compound & space group & method & calculated electronic band gap [eV] \\
\hline
rhombohedral K₂InBiCl₆ & R3 & BEEF-vdW & 2.9 \\
cubic W₃Rh & Pm3̄m & HSE06 & 0.0 \\